Q: What does binary-encounter-Bethe (BEB) theory on Hartree-Fock orbitals with an ωB97M-V threshold give for gaseous WF2Cl (name: chlorodifluorotungsten) (remark: not checked against measurements; Hartree-Fock's electronic state may differ from DFT's)?
A: The Maxwellian EII rate coefficient at kT_e = 2 eV is 1.7e-16 m³/s, the Maxwellian EII rate coefficient at kT_e = 3 eV is 1.4e-15 m³/s, the Maxwellian EII rate coefficient at kT_e = 5 eV is 9.7e-15 m³/s and the Maxwellian EII rate coefficient at kT_e = 10 eV is 5.4e-14 m³/s.

Task: estimate the binary-encounter-Bethe (BEB) theory on Hartree-Fock orbitals with an ωB97M-V threshold result for gaseous NbF4Cl (name: chlorotetrafluoroniobium) (remark: not checked against measurements; Hartree-Fock's electronic state may differ from DFT's).
Answer: Maxwellian EII rate coefficient at kT_e = 2 eV 3.2e-17 m³/s, Maxwellian EII rate coefficient at kT_e = 3 eV 4.7e-16 m³/s, Maxwellian EII rate coefficient at kT_e = 5 eV 5.1e-15 m³/s and Maxwellian EII rate coefficient at kT_e = 10 eV 4e-14 m³/s

Task: estimate the binary-encounter-Bethe (BEB) theory on Hartree-Fock orbitals with an ωB97M-V threshold result for gaseous ZrF2(OH)2 (name: difluorodihydroxozirconium) (remark: not checked against measurements; Hartree-Fock's electronic state may differ from DFT's).
Answer: Maxwellian EII rate coefficient at kT_e = 2 eV 4e-17 m³/s, Maxwellian EII rate coefficient at kT_e = 3 eV 5.5e-16 m³/s, Maxwellian EII rate coefficient at kT_e = 5 eV 5.5e-15 m³/s and Maxwellian EII rate coefficient at kT_e = 10 eV 4e-14 m³/s

Task: estimate the binary-encounter-Bethe (BEB) theory on Hartree-Fock orbitals with an ωB97M-V threshold result for gaseous Rh(CO)(PF3) (name: carbonyl(trifluorophosphine)rhodium) (remark: not checked against measurements; its ionization threshold is unsure; Hartree-Fock's electronic state may differ from DFT's).
Answer: Maxwellian EII rate coefficient at kT_e = 2 eV 3.6e-16 m³/s, Maxwellian EII rate coefficient at kT_e = 3 eV 2.5e-15 m³/s, Maxwellian EII rate coefficient at kT_e = 5 eV 1.5e-14 m³/s and Maxwellian EII rate coefficient at kT_e = 10 eV 7.7e-14 m³/s